formula, symmetry, system, method, remark, "d_NN(Mo), bulk, q = 0 [Å]", "q_Löwdin(Mo), bulk, defect charge 0 [e]", Hirshfeld magnetic moment of Mo in the bulk in charge state 0 [μ_B], relaxation volume Ω_rel in the bulk for charge state 0 [Å^3]
silicon, "Fd-3m, No. 227", "Mo replacing Si at the 90° Lomer dislocation, Burgers vector 1/2⟨110⟩, line along ⟨110⟩, glide plane (001), core structure: 5/7 ring, one defect per 15.4 Å of line", r2SCAN, the crystal between the cell's cores is strongly sheared, 2.45, 0.42, 1.62, 5.9